| Compound | Space group | Functional | Result |
|---|---|---|---|
| Cu₂FeRh₃O₇ | R3m | r2SCAN+U | calculated band-gap energy 0.89 eV |
| TaAu₂ | I4/mmm | r2SCAN | formation energy per atom -0.09 eV/atom |
| AgSi3As5 | P21/c | r2SCAN+rVV10 | V/N 22.6 A^3/atom |
| CaAuInO₄ | C2/c | r2SCAN | formation energy per atom -1.63 eV/atom |
| In2V2Te5 | P3m1 | r2SCAN+rVV10 | mass per unit volume 6.16 g/cm^3; energy relative to competing phases 42 meV/atom; E_coh per atom 3.55 eV/atom; total density of states (TDOS) at E_F 0.13 per eV per atom |
| Bi₂IrTe₅ | P1̄ | r2SCAN+rVV10 | magnetization M 0.00 μB per atom |
| Ge₃As₂Se₃ | P1̄ | r2SCAN+rVV10 | V/N 25.8 A^3/atom |
| NiAl3SiN5 | R3m | r2SCAN | magnetization M 0.00 μB per atom |
| Li₂FeSnO₄ | I4̄m2 | r2SCAN+U | calculated E_g^dir 1.09 eV |
| Au₃AlO₄ | Cccm | r2SCAN | formation energy per atom -1.01 eV/atom |
| Li₂Mn₃Ga₂Te₈ | P4̄ | r2SCAN | magnetization M 0.87 μB per atom |
| CaVHSiO₄ | C2/c | r2SCAN+U | calculated E_g^dir 1.87 eV |